First-principles data

[PBEsol] rutile-type ZrO2 in P42/mnm: calculated density = 5.365 g/cc, ⟨dNN⟩ = 2.097 angstrom, cell parameter a = 4.852 angstrom, c-axis length = 3.240 angstrom, average Zr-site bond length (6 nearest neighbors) = 2.098 angstrom [expt.: ZrO2 (baddeleyite, P21/c): density 5.89 g/cm³ (specific gravity)]
[HSE06@PBE] orthorhombic ZnSn₂O₅ in Cmcm: theoretical band gap = 2.70 eV